Simulation summary

When orthorhombic AgCu2BiSe4 (space group Fmm2) is calculated with r2SCAN+D3(BJ)-ATM, the theoretical energy band gap is 0.0 eV.

When the (100) facet of monoclinic BaInGa2Ge (space group C2) (9.7 Å slab) is calculated with HISS+SOC, the theoretical energy band gap is 0.0 eV.

We ran HSE06 on a slab model of the (100) surface of magnesium tin nitride (MgSnN2) (~9 Å thick ({10-10} of the parent hexagonal lattice)) and found that its theoretical energy band gap is 1.2 eV.

When orthorhombic Hf4SiC2 (space group Cmcm) is calculated with HSE06, the theoretical energy band gap is 0.0 eV.

We ran rMS-RPBEl on a sheet of RuSe2 (space group C2/m) (2 layers) and found that its theoretical energy band gap is 0.8 eV. As measured, bulk RuSe2 (Pa-3) has a band gap of 0.9 eV.

When L12 FePd3 is calculated with vdW-DF-cx, the theoretical energy band gap is 0.0 eV. In the lab, it shows a band gap of 0 eV (a metal, no gap).

We ran PBEsol on the (110) surface of Ba2MgSO6 (space group Fm-3m) (8.2 Å film) and found that its theoretical energy band gap is 1.1 eV.

We ran HSEsol on the (010) facet of monoclinic Ba2CaUO6 (space group P21/c) (12.2 Å slab) and found that its theoretical energy band gap is 3.5 eV.

We ran r2SCAN on the (010) surface of Pb5Se3Te2 (space group Immm) (12.5 Å film) and found that its theoretical energy band gap is 1.1 eV.

We ran HSE06 on the (110) facet of tetragonal Rh4CuAl5 (space group P4/mmm) (8.4 Å slab) and found that its theoretical energy band gap is 0.0 eV.

When YGa3 (space group Pm-3m) is calculated with WC, the theoretical energy band gap is 0.0 eV.

When Sc6As2PSb2Bi (space group C2/m) is calculated with r2SCAN, the theoretical energy band gap is 0.0 eV.

When the (100) facet of orthorhombic Hf2TaMoSi2 (space group Pmn21) (5.3 Å slab) is calculated with PBEsol, the theoretical energy band gap is 0.0 eV.

We ran optB86b-vdW on a slab model of the (110) surface of WCu4Al3 (≈8 Å thick, Al → Pt substitution at the outermost Al sites) and found that its theoretical energy band gap is 0.0 eV.

When orthorhombic Y2ScInN4 (space group Pmm2) is calculated with HSEsol, the theoretical energy band gap is 1.5 eV.

We ran EV93 on the (110) facet of orthorhombic CaPtAs (space group Pmc21) (3.9 Å slab) and found that its theoretical energy band gap is 0.5 eV. When bulk CaPtAs (I41md) is measured, the band gap is 0 eV (a metal, no gap).